* OH-terminated α-cristobalite SiO2(101) with 4.9 OH nm⁻² as single silanols, reaction O-GaMe2* + AcOH → O-GaMe(OAc)* + CH4 (co-reactant's ligand exchange; following O-H* + GaMe3 → O-GaMe2* + CH4; the grafted Ga is bonded to one O and one OH of the surface), 1.63 nm² supercell: transition-state theory on HSE06-D3(BJ)//r²SCAN+rVV10 (remark: r2SCAN+rVV10 missed its lab check on barriers) log10 of the rate constant (s⁻¹) for reaction from the adsorbed state at 400 °C 7.4